Calculations on 30° Shockley partial dislocation with an B interstitial in Ge (space group No. 227) (Burgers vector 1/6⟨112⟩, line along ⟨110⟩, glide plane (111), core structure: glide set, with its core atoms paired along the line, one defect per 16.1 Å of line) with r2SCAN meta-GGA yield a distance from B to its nearest atom (at the core, charge -1) of 1.99 Å, a Löwdin charge of B (at the core, charge -1) of -0.64 e, a distance of its best site from the core's centre (charge -1) of 1.1 Å and an excess Voronoi volume of its best site in the clean core (charge -1) of 1.4 %.